bare cubic TaN(100), distorted, C atom (bonded to 3 H and O) of intact adsorbed MeOH, coverage 0.65 per nm² by RPBE ΔSCF on r2SCAN+rVV10 geometries (remark: its lab check passed, but had no case like this; the thin slab distorts; the surface is metastable, as it has a lower form; the slab is probably too thin, so it may be 0.4 eV off) -> EB(C 1s) (EF = 0, calibrated to one experimental line) 287.58 eV